DFT-PBEsol predicts that the (112̄0) face of Cu₃Mg (space group #166) (5.4-Å-thick slab) has an average nearest-neighbour interatomic distance of 2.471 Å, a distance between the top and bottom atomic planes of the slab of 4.898 Å and a minimum interatomic distance of 2.400 Å.
Measurements on NbS (P-6m2) find a = 3.32, c = 3.23 Å (WC type, S-poor, in equilibrium with Nb, X-ray powder diffraction). DFT-r2SCAN gives niobium monosulfide (space group #187) a unit-cell parameter a of 3.298 Å and a c-axis lattice parameter of 3.312 Å.
HSEsol predicts that the (010) face of GeN₂OSi (space group #8) (4.5-Å-thick slab) has a computed E_gap of 2.01 eV.
PBEsol+D3 predicts that an isolated sheet of BiSbTe₃ (space group #8) (1-layer) has a CBM effective mass of 0.10 m₀.
rSCAN gives a neutral O interstitial in InGaPSb (space group P3m1) (36-atom cell, from the pure elements) (remark: doubtful: it includes the strain energy of another functional's geometry) a formation energy of -2.68 eV.
DFT (LDA) gives an isolated sheet of MoReS₄ (space group #12) (5-layer stack) a WF of 4.67 eV.
DFT-PBEsol predicts that Al incorporated on the Si sublattice (Al_Si) in C₃GeSi₄ (space group #215) (1 out of 16) has a unit-cell parameter a of 4.663 Å, a mean distance between the dopant and its 4 nearest neighbours of 2.130 Å and a relative variation of the volume per atom of 0.543 %.
DFT-PBE gives a neutral Ag-on-Cu antisite in Mo2Ag2Cu (space group I4mm) (25-atom cell) a D(E) averaged from about 0.4 eV below to about 0.4 eV above EF of 0.750 states/eV per atom.
PBE+D3(BJ) gives a neutral Te-on-Se antisite defect (Te_Se) in ordered GaTe₀.₇₅Se₀.₂₅ (space group #156) (relative to the pure elements, supercell of 32 atoms) a formation energy of 0.37 eV.
DFT-r2SCAN gives the (110) face of B2 ruthenium aluminide (6.3-Å-thick slab) a WF of 4.74 eV.
DFT-PBE gives the (001) face of Al₅Zn₂ (space group #12) (8.3-Å-thick slab) an average nearest-neighbour interatomic distance of 2.725 Å, a distance between the top and bottom atomic planes of the slab of 6.987 Å and a minimum interatomic distance of 2.687 Å.
DFT-HSE06 gives alpha-cristobalite-like carbon dioxide a computed E_gap of 8.90 eV.